Simulation summary

Q: What does RPBE give for Co3Pt2Ga8 (Cmmm) (remark: on (110))?
A: The potential of zero charge in RPBE is -0.37 V and the double layer's capacitance in RPBE is 15.7 μF/cm².